Simulation summary

RhAs (P63/mmc) was studied in PET-OMat-S (machine-learned potential), where its heat of formation equals -0.39 eV atom⁻¹.

ScNi6Bi (P4/mmm, no. 123) was studied in BEEF-vdW, where its heat of formation equals -0.15 eV atom⁻¹.

Y2TeS (R-3m) was studied in DFT (r2SCAN), where its heat of formation equals -1.94 eV atom⁻¹.

Ba3Nb2ZrO9 (P-3m1, no. 164) was studied in MS-B86bl (remark: doubtful: it includes the strain energy of another functional's geometry), where its heat of formation equals -2.90 eV atom⁻¹.

Mn2Ir3Zn (P4/mmm, no. 123) was studied in vdW-DF-cx (remark: not the ground state; doubtful: it includes the strain energy of another functional's geometry), where its heat of formation equals -0.19 eV atom⁻¹.

Within PET-MAD-S 1.6 (machine-learned potential), RbCaLuF6 (P-6, no. 174) is found to have a heat of formation of -4.04 eV atom⁻¹.

Within DFT (r2SCAN), CaCu2Sn2 (Cmcm, no. 63) is found to have a heat of formation of -0.30 eV atom⁻¹.

Cr3Fe (Pm-3n, no. 223) was studied in PET-OMat-S (machine-learned potential), where its heat of formation equals 0.05 eV atom⁻¹.

MnVPt6Ni (Fmm2, no. 42) was studied in DFT-PBEsol, where its heat of formation equals -0.35 eV atom⁻¹.

Within DFT (r2SCAN), La3YAu4Ge4 (C2/m) is found to have a heat of formation of -0.96 eV atom⁻¹.

Within RPA@r²SCAN, Rb2NbO3F (I4mm) is found to have a heat of formation of -2.72 eV atom⁻¹.

Within DFT-PBEsol, InPO4 (P6222) is found to have a heat of formation of -1.97 eV atom⁻¹.